Computed values

## FeV2Se4 in C2/m
r²SCAN results
3d-projected local density of states at the Fermi level per eV per iron atom: 0.34
3d-projected local density of states at the Fermi level per eV per vanadium atom: 0.32
4p-projected local density of states at the Fermi level per eV per selenium atom: 0.069

## Fr3Mn2Br7 in I4/mmm
r2SCAN+U+rVV10 results
ΔHf: -1.66 eV/atom

## Na3Ce2ScSe6 in C2/m
r2SCAN+rVV10 results
theoretical minimum direct band gap: 0.73 eV

## PdPt2Te4 in C2/m
r²SCAN results
plasma energy ħω_p: 3.31 eV
rms electron group velocity at EF: 5.33 ×10⁵ m/s
ρ·λ: 26.1 ×10⁻¹⁶ Ω m²
smallest intraband plasma frequency: 3.13 eV
largest intraband plasma frequency: 3.60 eV
ρ × λ (best axis): 22.5 ×10⁻¹⁶ Ω m²